DFT results

Q: What does HSE06 on r2SCAN+rVV10 geometries give for hexagonal wurtzite Al₀.₆₇Sc₀.₃₃N with a cation-site Si fraction of 2.08% and an anion-site C fraction of 2.08% (fully relaxed, single Al₃₁Sc₁₆SiCN₄₇ SQS) (remark: this method missed its lab check)?
A: The calculated band gap Eg (counting any defect levels) is 3.68 eV.

Q: What does HSE06 on r2SCAN+rVV10 geometries give for rock salt-type AlN:Li,Ta (12.5% Li, 12.5% Ta, relative to all cations) (fully relaxed, single Al₃₆Li₆Ta₆N₄₈ SQS) (remark: this method missed its lab check)?
A: The calculated band gap Eg (counting any defect levels) is 1.97 eV.

Task: estimate the r2SCAN+rVV10 result for zinc-blende-type BeO alloyed with Zn at a cation fraction of 8.33% (fully relaxed, single Be₄₄Zn₄O₄₈ SQS) (remark: the same calculation in HSE06 missed its lab check).
Answer: calculated band gap Eg (counting any defect levels) 6.09 eV

Task: estimate the LDA result for h-BN-like GaN with 4.17% Cr substitution on the cation sublattice, layers constrained to be planar (fully relaxed, single Ga₄₆Cr₂N₄₈ SQS) (remark: the same calculation in HSE06 missed its lab check).
Answer: calculated band gap Eg (counting any defect levels) 0.14 eV

Q: What does HSE06 on r2SCAN+rVV10 geometries give for Sr-doped antipolar orthorhombic Pbca HfO₂ with 3.12% Sr on the cation sites and 1.56% charge-compensating O vacancies on the O sites (in-plane lattice fixed to the polar phase's (001) plane at +2% biaxial strain, most stable orientation of this phase, one Hf₃₁SrO₆₃ special quasirandom structure) (remark: not checked against measurements)?
A: The calculated band gap Eg (counting any defect levels) is 5.83 eV.

Q: What does HSE06 on r2SCAN+rVV10 geometries give for the 8-formula-unit perovskite BaTiO₃ cell containing 2 Nd in place of Ba and 1 vacant Ba site (energetically most favorable arrangement found, stress-free cell (P4mm)) (remark: not checked against measurements; 4f levels left out)?
A: The calculated band gap Eg is 3.50 eV.

Q: What does r2SCAN+rVV10 give for Sc/Cl co-substituted polar orthorhombic Hf₀.₅Zr₀.₅O₂, Sc at 6.25% of the cation sublattice and Cl at 3.12% of the anion sublattice (fully relaxed, single Hf₁₅Zr₁₅Sc₂O₆₂Cl₂ SQS) (remark: not checked against measurements)?
A: The calculated band gap Eg (counting any defect levels) is 4.38 eV.

Task: estimate the HSE06 on r2SCAN+rVV10 geometries result for polar orthorhombic (Pca21) ZrO2 with uncompensated vacancies on 3.12% of the O sites ((001) film at +2% biaxial strain, Zr32O62 cell, lowest unconstrained path found for polarization reversal in 32 formula units).
Answer: calculated band gap Eg (at the transition state) 2.09 eV

Q: What does LDA give for a bilayer of GaSe-type GaInS2 (S-In-Ga-S from the bottom) on ZrS2 in AbC AbbA stacking (stacking listed bottom to top, anions in uppercase, layers strained to a common in-plane lattice constant) (remark: not checked against measurements)?
A: The calculated band gap Eg is 0.96 eV.

Task: estimate the r²SCAN result for polar orthorhombic (Pca21) HfO2 with La on 6.25% of the cation sites and compensating vacancies on 1.56% of the O sites (clamped to the polar phase's (001) plane at -3% biaxial strain, in its own lowest orientation, one quasi-random Hf30La2O63 cell) (remark: not checked against measurements).
Answer: calculated band gap Eg (counting any defect levels) 4.13 eV

Task: estimate the HSE06 on r2SCAN+rVV10 geometries result for wurtzite AlN with Zn on 4.17% of the cation sites and Ge on 4.17% of the cation sites (stress-free, one quasi-random Al44Zn2Ge2N48 cell) (remark: this method missed its lab check).
Answer: calculated band gap Eg (counting any defect levels) 4.95 eV

Q: What does HSE06 on r2SCAN+rVV10 geometries give for ZrO₂ (polar orthorhombic, No. 29) doped with Mg and Ta on 6.25% and 12.5% of the cation sites respectively (stress-free cell, one SQS of composition Zr₂₆Ta₄Mg₂O₆₄, uniform +P to -P reversal, polar ↔ spacer layers) (remark: the band's highest image may be no saddle; another path to the same state is lower)?
A: The calculated band gap Eg (at the transition state) is 5.57 eV.

Task: estimate the r²SCAN result for antipolar orthorhombic (Pbca) HfO₂ co-doped with 6.25 cat.% Sr and 12.5 cat.% Ta (fully relaxed, single Hf₂₆Ta₄Sr₂O₆₄ SQS) (remark: not checked against measurements).
Answer: calculated band gap Eg (counting any defect levels) 3.45 eV

Task: estimate the HSE06 on r2SCAN+rVV10 geometries result for wurtzite ZnO with Mn on 33.3% of the cation sites (stress-free, one quasi-random Zn32Mn16O48 cell) (remark: this method missed its lab check; an electronic state is unsure; a structure has almost no gap, so the k-mesh may be too coarse).
Answer: calculated band gap Eg (counting any defect levels) 1.07 eV

Task: estimate the GGA-PBEsol result for Ga/Lu co-substituted AlN in the layered hexagonal phase, kept flat, with cation-site fractions of 4.17% and 4.17%, respectively (fully relaxed, single Al₄₄Ga₂Lu₂N₄₈ SQS) (remark: the same calculation in HSE06 missed its lab check).
Answer: calculated band gap Eg (counting any defect levels) 2.95 eV

Task: estimate the HSE06 on r2SCAN+rVV10 geometries result for 2D α-In₂Se₃-like AlGaSSe₂ with the bottom-to-top atomic sequence Se-Al-S-Ga-Se (reversed form, fourfold metal above, in the cell of the polar form with fourfold metal below) (remark: not checked against measurements; the polar form has no barrier to reversal).
Answer: calculated band gap Eg 2.17 eV

Q: What does LDA give for Ga-doped antipolar orthorhombic Pbca ZrO₂ with 6.25% Ga on the cation sites and 1.56% charge-compensating O vacancies on the O sites (in-plane lattice fixed to the polar phase's (111) plane at -3% biaxial strain, most stable orientation of this phase, one Zr₃₀Ga₂O₆₃ special quasirandom structure) (remark: not checked against measurements)?
A: The calculated band gap Eg (counting any defect levels) is 3.40 eV.

Q: What does HSE06 on r2SCAN+rVV10 geometries give for polar orthorhombic (Pca21) ZrO2 (clamped to the polar phase's (011) plane at 0% biaxial strain, in its own lowest orientation) (remark: not checked against measurements)?
A: The calculated band gap Eg is 5.52 eV.

Q: What does r²SCAN give for Hf₀.₅Zr₀.₅O₂, tetragonal, S.G. P42/nmc, cation sites 9.38% Sc and 9.38% V (fully relaxed, single Hf₁₃Zr₁₃Sc₃V₃O₆₄ SQS) (remark: not checked against measurements)?
A: The calculated band gap Eg (counting any defect levels) is 2.52 eV.

Task: estimate the HSE06 on r2SCAN+rVV10 geometries result for wurtzite AlN alloyed with Zn and Ge at 25% and 25% of the cation sites, respectively (fully relaxed, single Al₂₄Zn₁₂Ge₁₂N₄₈ SQS) (remark: this method missed its lab check).
Answer: calculated band gap Eg (counting any defect levels) 2.68 eV

Task: estimate the HSE06 on r2SCAN+rVV10 geometries result for Pca2_1 Hf₀.₅Zr₀.₅O₂:(La,Ce) with 6.25% La and 3.12% Ce on the cation sublattice and 1.56% charge-compensating V_O on the O sublattice (no applied stress, one quasirandom Zr₁₅Hf₁₄La₂CeO₆₃ supercell, single-domain homogeneous reversal by way of the T phase (P4_2/nmc)) (remark: the tetragonal structure is distorted).
Answer: calculated band gap Eg (at the transition state) 4.05 eV

Q: What does HSE06 on r2SCAN+rVV10 geometries give for AlN in the zinc blende structure with P on 4.17% of anion sites (σ = 0, Al₄₈P₂N₄₆ supercell) (remark: this method missed its lab check)?
A: The calculated band gap Eg (counting any defect levels) is 3.26 eV.

Q: What does HSE06 on r2SCAN+rVV10 geometries give for La-doped polar orthorhombic ZrO₂ (Pca2₁) with La on 6.25% of cation sites and charge-compensating vacancies on 1.56% of O sites (in-plane lattice fixed to the polar phase's (111) plane at -2% biaxial strain, most stable orientation of this phase, one Zr₃₀La₂O₆₃ special quasirandom structure) (remark: not checked against measurements)?
A: The calculated band gap Eg (counting any defect levels) is 5.08 eV.

Task: estimate the HSE06 on r2SCAN+rVV10 geometries result for cubic zinc-blende Al₀.₆₇Sc₀.₃₃N with 2.08% of the cations substituted by Ca and 2.08% by Si (fully relaxed, single Al₃₀Sc₁₆SiCaN₄₈ SQS) (remark: this method missed its lab check).
Answer: calculated band gap Eg (counting any defect levels) 3.49 eV

Q: What does HSE06 on r2SCAN+rVV10 geometries give for S-for-anion substituted Pca21 Hf₀.₅Zr₀.₅O₂, 6.25% of the anion sites (fully relaxed, one Hf₁₆Zr₁₆O₆₀S₄ SQS, uniform shift-across (SA) switching path through Pbcm, O passing through the cation planes)?
A: The calculated band gap Eg (at the transition state) is 3.95 eV.

Q: What does HSE06 on r2SCAN+rVV10 geometries give for Li/Hf co-substituted GaN in the layered hexagonal phase, kept flat, with cation-site fractions of 2.08% and 4.17%, respectively (fully relaxed, single Ga₄₅Hf₂LiN₄₈ SQS) (remark: this method missed its lab check)?
A: The calculated band gap Eg (counting any defect levels) is 2.62 eV.

Q: What does r2SCAN+rVV10 give for cubic zinc-blende AlN with 4.17% of the cations substituted by In and 4.17% by La (fully relaxed, single Al₄₄In₂La₂N₄₈ SQS) (remark: the same calculation in HSE06 missed its lab check)?
A: The calculated band gap Eg (counting any defect levels) is 3.29 eV.

Task: estimate the r2SCAN+rVV10 result for Ruddlesden-Popper Ba4Ti3O10 ((001) film at +2% biaxial strain, space group Fmm2) (remark: not checked against measurements).
Answer: calculated band gap Eg 2.87 eV

Task: estimate the HSE06 on r2SCAN+rVV10 geometries result for non-polar orthorhombic (Pbcn) ZrO2 with S on 3.12% of the anion sites (stress-free, Zr32O62S2 cell) (remark: not checked against measurements).
Answer: calculated band gap Eg (counting any defect levels) 4.91 eV

Task: estimate the HSE06 on r2SCAN+rVV10 geometries result for Er-doped polar orthorhombic Hf₀.₅Zr₀.₅O₂ (Pca2₁) with Er on 6.25% of cation sites and charge-compensating vacancies on 1.56% of O sites ((001) film, +2% biaxial strain, one Hf₁₅Zr₁₅Er₂O₆₃ SQS, lowest-barrier unconstrained switching path found, 32 f.u.) (remark: 4f levels left out).
Answer: calculated band gap Eg (at the transition state) 5.00 eV

Task: estimate the HSE06 on r2SCAN+rVV10 geometries result for Be-doped polar orthorhombic ZrO₂ (Pca2₁) with Be on 3.12% of cation sites and charge-compensating vacancies on 1.56% of O sites ((111) film with εxx = εyy = +2% in the film plane, one Zr₃₁BeO₆₃ SQS supercell, homogeneous reversal, former spacer layers carrying the polarization afterwards and former polar layers acting as spacers).
Answer: calculated band gap Eg (at the transition state) 5.47 eV

Q: What does LDA give for a bilayer of HfSSe (S-Hf-Se from the bottom) in AbC AcB stacking (stacking sequence read from the bottom up, capital letters denote anions) (remark: not checked against measurements)?
A: The calculated band gap Eg is 0.41 eV.